Calculated properties

formula  system  method  remark  equilibrium trap charge state with EF at Ev of a-In2O3 [e]
V_O with 2 N substituting for 2 adjacent O, near the amorphous HfO2/amorphous In2O3 interface  2.4 Å into the amorphous In2O3 from interface 1  TASK  one site in one model; shallow levels aren't counted; the defect moves or rebonds away from this site; includes a wider rearrangement of the stack; a more oxidized form may be more stable  6